Simulation summary

crystal	symmetry	system	theory	formation energy [eV/atom]	measured
Ca1 Fe2 Ge2	I4/mmm, tetragonal	-	r²SCAN	-0.29	-
LuPtSn	P-62m	-	r²SCAN	-1.13	-
LiBH4	F-43m	-	GGA-PBE	-0.28	LiBH4 (Pnma): formation enthalpy -190.8 kJ/mol (298 K)
orthorhombic gallium(III) selenide	-	-	r2SCAN+rVV10	-0.69	Ga2Se3 (cubic, F-43m): formation enthalpy -408.8 kJ/mol (298 K)
Lu2 Ni6 Zn11	R32, rhombohedral	-	r²SCAN	-0.31	-
Ga4 Hf4 Ta1 Y1	P4/m, tetragonal	-	r²SCAN	-0.45	-
Be4 F2 N1 Na1 O2	R-3m, rhombohedral	-	r2SCAN+rVV10	-2.60	-
Cr1 F2 Fe2 O4	P4<sub>2</sub>/mnm, tetragonal	-	r2SCAN+rVV10	-2.08	-
LaRu2P2	I4/mmm	no spin	r²SCAN	-1.16	-
TaOI<sub>3</sub> (tantalum oxytriiodide)	C2/m, monoclinic	-	r2SCAN+D4	-1.27	-
HgCdS2	P-4m2	-	r²SCAN	-0.51	-
CsKNi2F6	P4/mmm	-	r2SCAN+U	-2.62	-
ordered K<sub>0.5</sub>Na<sub>0.5</sub>PdH<sub>3</sub>	Fm-3m, cubic	-	r²SCAN	-0.25	-
Fe4 Ge4 Ti3	Immm, orthorhombic	-	r²SCAN	-0.33	-
V3W2Os3	Pmm2	-	r²SCAN	-0.19	-
ordered Hf<sub>0.5</sub>Zr<sub>0.5</sub>OF<sub>2</sub>	C2, monoclinic	-	r²SCAN	-3.94	-